gaseous Sb(CF3)2⁻, singlet, anion of: bis(trifluoromethyl)antimony / ωB97X-D3(BJ) / distance from central Sb to ligand C: 2.208 Å / angle subtended at Sb by two C atoms: 91 degrees